Computed values

formula	space group	case	method	remark	result
gaseous MgI2⁺	-	doublet, cation of: magnesium diiodide	ωB97X-D3(BJ)	-	Hirshfeld charge on Mg 0.85 e; Hirshfeld atomic charge of each I 0.08 e; Hirshfeld spin population on the Mg atom 0.00; unpaired spin population on each iodine from Hirshfeld analysis 0.50
wurtzite ZnO	P63mc	Ga on Zn's site next to a vacancy of Zn, charge 0, spin 1/2, about C1 symmetry, nucleus: Zn with 4 O at 1.92 to 2.01 Å, 2.01 Å from the atom with the most spin	r2SCAN on HSE06 geometries	-	eQV_zz/h (⁶⁷Zn) 10.8 MHz; site spin magnetisation (Voronoi-cell integration) 0.015 electrons
isolated Co adatom on a pseudomorphic Mo monolayer on Ta(110)	-	-	DFT (PBEsol)	not checked against measurements; the added element's arrangement is assumed	adatom migration barrier for hopping in the most favorable direction 0.496 eV; E_a (exchange mechanism, adatom with surface atom) 0.655 eV
the gas-phase dissociative electron attachment e⁻ + SeO2F2 → SeOF2 + O⁻	-	-	r2SCAN-D4//ωB97X-D3(BJ)	not checked against measurements	thermochemical reaction threshold ΔE(0 K) 0.76 eV
gas-phase reaction SeH(SMe) → Se + MeSH	-	-	ωB97M(2)//PBE0-D3(BJ)	not checked against measurements; the saddle lies below the separated products; the products need a change of spin	ΔH‡ (298 K), one step 144.1 kJ/mol
the reaction H2O* + Cl* → HCl* + OH* on Mo(321)	-	-	RPBE//rev-vdW-DF2	not checked against measurements	reaction energy with each species adsorbed separately 1.12 eV
Ge	Fd-3m	in tension along [111], other stresses relaxed	RPBE	-	true tensile stress at 15% strain 10.7 GPa; true tensile stress at 17.5% strain 10.9 GPa; true tensile stress at 18.8% strain 10.8 GPa; true tensile stress at 20% strain 10.3 GPa
Al(CH3)Cl2/Ni(111) adsorption system	-	-	RPBE//rev-vdW-DF2	the same calculation in rev-vdW-DF2 missed its lab check on binding energies; a bond is so stretched that an adsorbate may be little more than its pieces; some starts fell apart, so it may be short-lived	Gibbs adsorption energy within the harmonic approximation at 200 °C and 10 Pa 0.76 eV; Gibbs adsorption energy within the harmonic approximation at 300 °C and 10 Pa 1.01 eV; Gibbs adsorption energy within the harmonic approximation at 400 °C and 10 Pa 1.27 eV
near-interface oxygen vacancy in a-Al2O3/a-InGaZnO4	-	6.6 Å into the amorphous InGaZnO4 from interface 2, total charge +2, reaction: H in the O vacancy + H on a nearby anion → the vacancy + H2	r2SCAN + harmonic transition-state theory	one path at one site in one model; only H's modes are counted; no tunnelling; not checked against measurements	factor by which the reverse reaction is faster with hydrogen than with deuterium at 125 °C 2.6; factor by which the reverse reaction is faster with hydrogen than with deuterium at 400 °C 2.2
cyclo[CH(SiCl2)CHCHCHCH]* ⟶ (Cp)* + SiCl2* on CoSi(100) with mixed Co/Si termination	-	-	harmonic transition-state theory on rev-vdW-DF2	this method missed its lab check on barriers	log10 of the forward rate constant in s⁻¹ at 200 °C 6.5; log10 of the forward rate constant in s⁻¹ at 300 °C 7.7; log10 of the forward rate constant in s⁻¹ at 400 °C 8.6; log10 of the site-normalized backward rate constant in s⁻¹ at unit coverages, 300 °C 9.4
a free-standing (001) film of 2 cation layers cut from monoclinic (P21/c) ZrO2	-	with 2 H2O taken up on each face per 27 Å² cell	r2SCAN+rVV10	not checked against measurements	mean effective coordination number CN_eff for cation plane 1 from the top surface and its counterpart from the bottom surface 6.6
gas-phase ion-pair formation e⁻ + HfCpCl → HfCp⁺ + Cl⁻ + e⁻	-	-	r2SCAN-D4//ωB97X-D3(BJ)	not checked against measurements; a ground state's spin is unsure	thermochemical reaction threshold ΔE(0 K) 7.90 eV
Cd-substituted InP (F-43m, 1.56% Cd occupancy on the In site, 3.1×10²⁰ cm⁻³)	-	periodic array of neutral dopants, at the undoped r2SCAN+rVV10 lattice, no spin-orbit coupling	TASK on r2SCAN geometries	not checked against measurements	VBM position above E_F 0.112 eV; distance of the Fermi level below the bottom of the conduction band 1.898 eV
the reaction MoCl4(g) + 8 SiH3Cl(g) → MoSi2(s) + 6 SiCl2(g) + 12 H2(g)	-	-	RPBE//rev-vdW-DF2	this method missed its lab check, putting depositions too far uphill	reaction energy (electronic) 4.26 eV; Gibbs free energy change at 200 °C for gaseous reactants and products each at 1 bar -1.47 eV; Gibbs free energy change at 300 °C for gaseous reactants and products each at 1 bar -2.52 eV; Gibbs free energy change at 400 °C for gaseous reactants and products each at 1 bar -3.59 eV
copper dialuminide	I4/mcm, No. 140	Ti_Al defect, θ phase structure, 96-site supercell	r2SCAN meta-GGA	not checked against measurements	site preference energy (by which it's more stable than Ti on Cu's site, in the Al-rich limit) 1.25 eV
α-quartz silica	-	Pd_Si defect, net spin 0 μB at charge -2 and 1 μB at charge -3	HSE06 hybrid DFT	a lower electronic state was found; an unsure charge correction; a lower state was found; such energies were too low in their lab check	vertical photoionisation energy for electron release from charge state -3 2.84 eV; classical (Franck-Condon) emission energy for radiative hole capture at charge -3 4.98 eV